[DFT (r2SCAN)] trigonal NNb2 (P-31m, no. 162), rhodium diffusion by exchange with a vacancy, substituting for Nb, as a complex with a vacant Nb site: rhodium Bader net charge in the minimum-energy state = -0.32 e, magnetic moment of Rh in the lowest-energy state = 0 Bohr magnetons, ground-state relaxation volume = -6.3 Å3, d_min(Rh-N) in the lowest-energy configuration = 2.09 Å